Formula & System & Functional & Remark & Result \\
\hline
substrate-free HfO$_{2}$ film with a thickness of 5 cation layers, cut parallel to the (111) plane of the polar Pca21 crystal & clean slab at -1.5% equibiaxial strain, polar axis along [001] & one-shot HSE06 on r²SCAN+rVV10 orbitals and geometries & not checked against measurements; the k-mesh can miss a band edge & ionization energy at the positive polar face 5.71 eV; ionisation energy I of the surface with negative bound charge 8.16 eV; electron affinity (EA) on the face with positive polarisation charge 1.69 eV; EA of the negatively polarized surface 4.14 eV; theoretical band gap (counting any surface states) 4.02 eV \\
m-Hf$_{0.5}$Zr$_{0.5}$O$_{2}$ (100) slab in vacuum (P21/c, 6 cation layers) & Hf and Zr planes interleaved one by one, top and bottom faces each gaining 2 O as peroxide per 27 Å² cell & HSE06 on r²SCAN+rVV10 geometries & not checked against measurements; the k-mesh can miss a band edge & ionization energy averaged over both surfaces 8.76 eV; mean of the top- and bottom-surface EAs 4.56 eV; theoretical band gap (counting any surface states) 4.20 eV \\
a free-standing (100) film of 6 cation layers cut from polar orthorhombic (Pca21) ZrO2 & polar axis c, with 4 H2O taken up on each face per 26 Å² cell & one-shot HSE06 on r²SCAN+rVV10 orbitals and geometries & this method missed its lab check; some molecules are loosely bound and turn easily; sensitive to the arrangement of H; the k-mesh can miss a band edge & ionisation energy I from bulk E$_{v}$ at the face with higher E$_{vac}$ 8.02 eV; ionisation energy from the bulk band edge (face with the lower vacuum level) 6.46 eV \\